Simulation summary

In experiments on EuMnO3 (Pnma), the bulk modulus is 185 GPa (orthorhombic, 298 K, Birch-Murnaghan fit, K0' free, high-pressure synchrotron XRD). DFT (PBEsol) gives europium manganite (EuMnO3) (space group Pnma) a bulk modulus K of 166 GPa.